First-principles data

crystal	space group	observed	functional	energy of formation [eV per atom]
TiNiZn2	#225	-	r2SCAN	-0.23
chalcopyrite copper indium ditelluride	-	formation enthalpy = -107.1 kJ/mol	HSEsol	-0.40